DFT results

Within Boltzmann equation in r2SCAN+rVV10, normal spinel magnesium indium sulfide is found to have a share of the lattice thermal conductivity that is tunnelling between modes at 300 K by the Boltzmann equation in r2SCAN of 5.95 %, a ratio of the best direction's lattice thermal conductivity to the worst's at 300 K by the Boltzmann equation in r2SCAN of 1.00, a lattice thermal conductivity in its worst direction at 300 K by the Boltzmann equation in r2SCAN of 7.02 W/(m K), a mean width of the phonons, as a share of their frequency, at 300 K by the Boltzmann equation in r2SCAN of 2.00 %, a mean lattice thermal conductivity at 300 K by the Boltzmann equation in r2SCAN of 7.02 W/(m K) and a mean lattice thermal conductivity in r2SCAN with dispersion forces at 300 K in grains of 50 nm of 2.5 W/(m K).